Relaxed structures from a DFT study of Zn on Hf's site near the interface of amorphous HfO2 on amorphous InGa3Zn2O8

They can include metastable forms and reference structures, such as a clean host or a free molecule. Learned potentials proposed many of the starting structures, and made any amorphous part.

A periodic cell (Ga60Hf79In20O320Zn41, net moment 2 μB), relaxed in HSE06:
520
Lattice="11 11 0 -11 11 0 0 0 25.96" pbc="T T T"
O -4.758 8.39 0.021
O 6.178 8.457 0.049
O 8.325 12.521 0.017
Ga 0.899 15.717 0.104
Ga 0.878 4.885 0.157
O 0.704 1.369 0.415
O 0.831 12.295 0.397
Ga -9.21 9.327 0.544
Ga 1.731 9.466 0.582
O 4.484 5.8 0.705
O -6.746 10.989 0.662
O 4.233 11.016 0.655
O 4.508 16.736 0.723
O 3.319 8.499 0.83
O 0.514 19.02 0.815
O -0.709 5.9 0.932
O -7.564 8.45 0.895
O -0.729 16.76 0.889
O 0.326 8.257 0.951
Zn -6.244 12.895 0.982
Zn 4.774 12.859 0.973
In -1.29 13.465 1.115
In -1.184 2.491 1.167
O 7.774 9.946 1.271
O -3.306 9.971 1.291
O 1.809 5.554 1.643
Zn 7.341 11.846 1.634
O 1.837 16.426 1.592
O -3.827 5.849 1.716
Zn -3.715 11.847 1.684
O -3.824 16.842 1.683
Zn -3.967 7.971 1.798
Zn 7.068 7.956 1.759
In -1.188 20.797 1.819
In -1.248 9.765 1.86
O -9.957 10.337 1.937
Ga 4.507 9.81 2.035
O 1.09 10.427 2.048
Zn -5.31 15.586 2.044
Ga -6.523 9.771 2.088
O -4.781 13.614 2.128
O 6.214 13.637 2.141
Zn 5.703 15.565 2.059
Ga -9.573 12.276 2.161
O -7.834 13.03 2.203
O 3.196 13.052 2.25
Ga 0.53 17.694 2.202
Ga 0.503 6.811 2.267
Ga 1.48 12.288 2.257
O -1.985 18.741 2.331
O 0.618 3.039 2.424
In 3.469 6.776 2.39
O -2.065 7.766 2.399
O -1.625 11.844 2.447
O 0.562 13.956 2.363
In 3.472 17.753 2.422
O 9.392 11.854 2.487
Ga -2.108 16.617 2.517
O -2.055 3.774 2.609
Ga -2.123 5.663 2.574
O -2.111 14.726 2.566
Zn 2.606 3.851 2.705
Zn 2.658 14.862 2.685
O 5.188 8.096 2.814
O -5.803 8.073 2.865
O 5.829 11.067 2.938
O -5.247 11.043 2.978
O 1.755 7.865 3.118
O 1.724 18.789 3.107
O 4.218 4.923 3.344
O 4.238 15.939 3.374
O -7.678 10.146 3.474
O 3.416 10.179 3.498
O -0.389 16.75 3.5
O -0.402 5.833 3.552
Zn -3.477 13.871 3.618
Zn 7.543 13.894 3.596
Ga -9.503 9.6 3.715
Ga 1.606 9.653 3.748
Zn -6.963 11.994 3.716
Zn 4.142 12.027 3.728
Ga 0.141 4.098 3.897
Ga 0.156 15.03 3.859
O -0.779 9.642 3.999
O -0.691 20.608 3.963
O -9.823 11.737 4.074
O 1.188 11.76 4.155
O -2.803 6.049 4.349
O -2.785 17.026 4.298
Ga 6.768 10.642 4.435
In -2.002 7.976 4.541
Ga -4.278 10.643 4.465
In -0.916 11.767 4.506
In 10.096 11.784 4.499
O 1.896 15.254 4.529
In -1.963 18.947 4.475
O 1.887 4.31 4.563
O 7.078 8.868 4.633
Ga -5.601 7.857 4.721
Ga 5.404 7.884 4.677
O -3.957 8.879 4.708
O 3.482 6.917 4.876
O 8.042 11.94 4.946
O -2.99 11.954 4.93
O 3.461 17.898 4.901
O -0.73 2.959 5.047
O -0.745 13.942 5.029
Ga 3.461 5.074 5.141
O -4.41 14.571 5.095
O 6.619 14.558 5.104
Ga 3.448 16.053 5.156
O -7.327 12.951 5.287
O 3.713 12.958 5.301
Ga -3.788 16.197 5.544
Ga -3.789 5.186 5.58
O 1.604 9.273 5.582
O 1.589 20.264 5.57
O -5.116 6.425 5.729
O 5.907 6.456 5.687
O 5.876 11.219 5.943
O -5.151 11.237 5.971
In -9.108 12.241 6.019
In 1.925 12.281 6.049
Ga 2.764 8.015 6.141
Ga 2.746 19.016 6.147
Zn -5.949 13.911 6.171
Zn 5.08 13.921 6.185
O 4.569 8.693 6.333
O -6.447 8.686 6.352
O -1.293 18.899 6.44
O -1.281 7.907 6.482
O -0.194 0.316 6.554
O -0.206 11.325 6.58
Zn 0.011 9.326 6.695
Zn -0.003 20.311 6.678
Ga -0.55 3.395 6.812
O 4.072 4.547 6.822
Ga -3.574 12.1 6.751
Ga 7.442 12.082 6.751
Ga -0.562 14.402 6.794
O 4.054 15.528 6.834
Ga -6.273 10.374 7.111
Ga 4.742 10.381 7.089
O 1.049 2.627 7.327
O -0.458 5.14 7.3
O -3.056 5.182 7.296
O 1.045 13.659 7.327
O -0.47 16.147 7.281
O -3.069 16.191 7.268
Zn -5.353 7.234 7.422
Zn 5.66 7.233 7.394
O -7.992 10.987 7.38
O 3.027 10.999 7.388
O -1.905 2.322 7.582
Ga -1.874 6.604 7.631
O -4.69 13.322 7.569
O -1.922 13.336 7.567
O 6.327 13.303 7.574
Ga -1.888 17.612 7.61
O 2.05 7.419 7.717
O 2.029 18.423 7.724
O -2.717 10.77 7.787
O 8.308 10.755 7.782
O -3.608 7.644 8.234
O 7.396 7.648 8.227
Ga 9.912 11.641 8.195
Ga -1.113 11.66 8.194
Zn 0.928 5.89 8.285
Zn 0.911 16.888 8.285
O -5.237 10.391 8.608
O 5.78 10.401 8.586
In -3.309 3.592 8.685
O 0.427 9.787 8.669
In -3.322 14.611 8.673
O 0.397 20.804 8.66
Ga 4.208 4.674 8.761
Ga -3.56 9.413 8.85
Ga 7.44 9.415 8.847
Ga 4.207 15.666 8.771
O -6.466 6.65 8.895
O 4.548 6.663 8.877
Ga -8.81 10.332 8.9
Ga 2.206 10.339 8.906
Zn 1.783 2.651 9.026
Zn 1.769 13.666 9.036
O -7.227 13.881 9.149
O -0.799 6.888 9.222
Zn -5.532 12.542 9.183
Zn 5.481 12.516 9.179
O 3.768 13.874 9.154
O -0.812 17.893 9.207
Ga 2.855 7.39 9.452
Ga 2.841 18.384 9.455
O 2.38 5.462 9.6
O -7.554 9.171 9.583
O 3.457 9.177 9.595
O -4.993 15.64 9.558
O 6.012 15.632 9.554
O 2.357 16.459 9.604
Ga -0.271 8.685 10.014
O -9.046 11.772 9.973
O 1.953 11.783 9.973
O -1.102 11.99 10.026
O 9.906 11.987 10.03
Ga -0.286 19.687 10.009
O -2.051 9.317 10.117
O 8.94 9.32 10.122
O 7.178 13.049 10.1
O -3.828 13.064 10.093
In -4.674 6.637 10.184
In 6.317 6.646 10.182
O -2.142 15.163 10.439
O -2.132 4.153 10.452
O -4.576 8.832 10.476
O 6.419 8.838 10.475
O 1.343 7.82 10.607
O 1.326 18.828 10.602
Ga -1.445 5.861 10.687
Ga -6.138 9.886 10.663
Ga 4.859 9.879 10.691
Ga -1.453 16.867 10.677
O 1.135 3.145 10.767
O -6.175 11.706 10.771
O 4.83 11.697 10.772
O 1.107 14.152 10.769
Ga -2.695 11.946 11.009
Ga 8.315 11.933 11.014
Zn -10.516 11.442 11.133
Zn 0.479 11.453 11.131
O -2.855 6.853 11.168
In -7.686 12.998 11.208
In 3.324 12.996 11.201
O -2.862 17.859 11.164
Ga 1.851 4.808 11.405
Ga 1.834 15.807 11.411
Zn -3.752 14.486 11.567
Zn 7.256 14.47 11.574
O 3.538 4.016 11.704
O -0.019 5.318 11.692
Ga -3.048 8.812 11.668
Ga 7.946 8.806 11.673
O 3.525 15.016 11.697
O -0.038 16.329 11.7
O 0.096 9.601 11.845
O 0.084 20.599 11.85
O -5.904 6.665 11.864
O 5.094 6.67 11.869
In -0.705 3.141 12.039
In -0.715 14.149 12.049
O -3.305 10.694 12.2
O 7.696 10.684 12.206
O -6.479 9.37 12.375
O 4.528 9.372 12.404
Ga 4.734 5.056 12.533
Ga 1.141 8.033 12.494
O -2.625 13.107 12.497
O 8.38 13.093 12.503
Ga 4.727 16.052 12.522
Ga 1.13 19.037 12.492
O 0.005 1.287 12.822
O 2.111 6.317 12.824
O 0.009 12.296 12.826
O 2.102 17.323 12.818
O -8.17 11.956 12.93
O 2.834 11.958 12.926
O -4.769 15.116 12.989
O 6.214 15.095 12.973
Zn -5.303 8.058 13.176
Zn 5.698 8.05 13.198
O 1.279 3.716 13.348
O 1.28 14.73 13.346
O -0.403 7.405 13.403
O 7.602 8.243 13.362
O -3.398 8.25 13.354
O -0.407 18.414 13.419
Zn -0.604 10.417 13.46
Zn 10.391 10.414 13.468
Zn -7.54 10.22 13.62
Zn 3.454 10.226 13.637
O -1.291 4.199 13.807
O -1.289 15.198 13.828
Hf 0.256 5.519 13.87
Hf 0.247 16.527 13.878
Hf 1.576 1.939 14.109
O 2.115 8.613 14.058
Hf -3.576 11.804 14.088
Hf 7.425 11.792 14.089
Hf 1.592 12.955 14.105
O 2.11 19.618 14.05
O 4.302 5.242 14.377
O 4.298 16.244 14.365
Zn -2.078 7.465 14.514
Zn -2.076 18.48 14.536
Hf 3.182 6.923 14.715
O -2.069 10.682 14.719
O 8.932 10.673 14.732
O -5.259 13.028 14.724
O 5.746 13.009 14.715
Hf 3.18 17.926 14.701
O -6.079 7.942 14.955
O 4.928 7.929 14.979
Hf 5.722 15.001 15.041
O -10.472 10.779 15.067
O 0.532 10.768 15.056
Hf -5.267 15.016 15.059
O -4.873 10.619 15.263
O 6.137 10.604 15.279
O -2.509 13.132 15.334
O 8.489 13.123 15.333
O 1.663 5.678 15.365
O 1.659 16.69 15.364
O -7.701 10.582 15.518
O 3.297 10.587 15.535
O -7.958 13.446 15.505
O 3.064 13.454 15.498
O -3.682 5.04 15.581
O -0.923 5.941 15.61
O -3.677 16.051 15.618
O -0.924 16.944 15.627
O 0.421 2.173 15.77
Hf -1.872 4.083 15.801
O 0.452 13.16 15.776
Hf -1.868 15.089 15.823
O -3.049 7.884 16.141
Hf -1.04 11.841 16.096
Hf 9.947 11.838 16.111
Hf -6.397 11.981 16.111
Hf 4.625 11.97 16.124
Hf -9.42 9.449 16.151
Hf 1.576 9.447 16.156
O -3.037 18.889 16.165
Hf 6.167 8.846 16.44
Hf -4.837 8.855 16.417
O 2.711 7.672 16.605
O 2.714 18.678 16.593
O -0.002 8.098 16.705
O 0 19.106 16.721
O -5.595 14.949 17.049
O 5.413 14.935 17.026
O -0.045 4.109 17.052
Hf 0.675 6.191 17.074
O -0.038 15.098 17.056
Hf 0.68 17.194 17.083
Hf 1.828 2.98 17.157
Hf 1.85 13.974 17.16
O -5.519 7.185 17.538
O -0.891 10.374 17.485
O 10.085 10.377 17.515
O 5.489 7.181 17.575
O -5.06 12.203 17.613
O 5.985 12.204 17.614
O -2.558 4.276 17.712
Hf -1.869 8.486 17.725
O -2.557 15.264 17.742
Hf -4.154 5.622 17.786
Hf -4.158 16.605 17.828
Hf -1.864 19.477 17.759
O -1.473 1.835 17.884
O -6.058 9.707 17.913
O -3.514 9.688 17.886
O 4.932 9.719 17.911
O 7.479 9.662 17.927
O -8.836 10.085 17.888
O 2.151 10.057 17.909
O -1.452 12.825 17.87
O -7.511 12.867 17.89
O 3.524 12.851 17.877
O 2.169 4.823 18.012
O 2.182 15.824 17.999
Hf -7.322 8.081 18.431
Hf 3.676 8.084 18.45
O 1.043 1.767 18.563
O 1.092 12.767 18.58
O -2.76 6.844 18.667
O -2.763 17.826 18.705
Hf -5.736 13.821 18.809
Hf 5.302 13.834 18.8
Hf -0.945 3.651 18.9
O -0.247 5.763 18.907
Hf -0.937 14.637 18.908
O -0.249 16.748 18.911
O 1.657 7.516 19.002
O 1.655 18.5 18.985
Hf -4.611 10.918 19.201
Hf 6.417 10.934 19.214
Hf -0.947 11.4 19.242
Hf 10.076 11.428 19.253
Hf -8.336 11.489 19.32
Hf 2.712 11.47 19.309
O 6.069 15.774 19.399
O -0.876 8.441 19.531
O -4.907 15.728 19.452
O -0.869 19.399 19.56
O 3.832 6.439 19.675
O 3.839 17.453 19.656
O -4.099 13.082 19.802
O 6.935 13.105 19.814
Hf 1.771 5.623 19.919
Hf 1.788 16.609 19.91
O -6.385 11.927 19.986
O 4.667 11.938 19.959
O -7.746 9.412 20.092
O 3.276 9.422 20.105
O -2.658 10.792 20.103
O 8.368 10.791 20.128
O -10.225 10.766 20.159
O 0.761 10.799 20.19
O 0.724 3.894 20.322
O -2.137 4.531 20.267
O 0.753 14.879 20.3
O -2.112 15.511 20.322
Hf -1.553 6.506 20.437
O -1.112 13.063 20.421
O -6.82 14.43 20.444
O 4.196 14.446 20.419
O -1.138 2.083 20.463
Hf 0.938 8.777 20.508
Hf -1.532 17.486 20.461
Hf 0.958 19.756 20.522
O -4.884 9.733 20.904
O 6.119 9.759 20.947
O 2.445 12.531 21.125
O -8.65 12.594 21.14
Hf 4.756 16.33 21.149
Hf 4.72 5.303 21.19
O 0.393 6.795 21.266
O -2.971 7.672 21.308
Hf -3.441 14.272 21.274
Hf 7.64 14.251 21.305
O 0.411 17.751 21.27
Hf 0.625 13.21 21.439
O -2.92 18.665 21.359
Hf 0.554 2.291 21.546
O 2.642 5.597 21.744
O 2.676 16.572 21.726
Hf -2.931 9.619 21.788
Hf 8.12 9.614 21.809
Hf -6.635 9.04 21.863
Hf 4.35 8.973 21.913
O -0.774 9.413 21.936
O -0.678 20.441 21.927
O -4.352 4.911 21.955
O -5.725 7.173 22.007
O 5.262 7.168 22.021
Hf -6.808 13.007 22.014
Hf 4.27 13.05 21.999
O -4.378 15.923 21.998
O 2.266 8.437 22.123
O 2.285 19.404 22.137
O 4.581 10.986 22.405
O -1.867 5.728 22.488
O -6.769 10.959 22.531
O -4.8 13.166 22.518
O 6.279 13.18 22.536
O -1.87 16.702 22.611
O -2.239 2.793 22.939
Hf -3.776 6.672 22.942
O -2.318 13.747 22.884
O -6.775 14.978 22.912
O 4.265 14.973 22.895
Hf -3.773 17.681 22.99
O 0.51 3.485 23.13
Hf 1.604 6.777 23.062
O 0.382 11.891 23.115
O 0.592 14.354 23.075
Hf 1.641 17.722 23.06
O 0.432 0.941 23.256
O -3.894 8.718 23.445
O 7.048 8.744 23.407
O 8.735 10.653 23.496
O -2.408 10.763 23.46
Hf -0.421 10.159 23.741
Hf -0.263 21.109 23.746
Hf -1.307 4.376 23.846
Hf -1.235 15.205 23.78
O 3.285 12.52 23.863
O 0.403 8.262 24.038
O -6.752 8.919 24.013
O 4.152 9.041 23.991
O -7.835 12.7 24.033
O 0.354 19.135 23.958
O 3.084 6.385 24.376
Hf -3.91 13.241 24.41
O 3.09 17.324 24.414
O 0.294 5.822 24.491
O -5.21 5.978 24.462
O 5.769 6.029 24.469
Hf 1.441 12.953 24.546
Hf 7.164 13.243 24.451
O 0.307 16.696 24.48
Hf -7.087 10.855 24.562
Zn 4.381 10.931 24.63
Hf 1.281 2.2 24.681
O -2.554 6.729 24.733
O -4.939 11.346 24.722
Hf 4.154 4.55 24.79
O 6.341 11.342 24.809
Hf 4.166 15.469 24.778
O -2.659 17.929 24.826
O -9.105 10.258 24.941
O -2.976 4.056 24.959
O -2.917 15.018 24.959
Hf 7.563 9.811 25.113
Hf -3.552 9.915 25.114
O 1.335 10.577 25.121
Hf -6.391 7.448 25.339
Hf 4.546 7.583 25.293
Hf -0.818 7.39 25.397
O -1.498 9.401 25.444
O 5.441 14.007 25.402
O -5.565 14.062 25.415
O 2.374 14.69 25.386
Hf -0.793 18.295 25.376
O -0.306 3.528 25.538
O 2.345 3.856 25.459
O -0.268 14.324 25.492
O -1.305 20.413 25.51
Zn -3.763 5.568 25.806
Zn -3.756 16.548 25.765
O -2.787 12.386 25.898
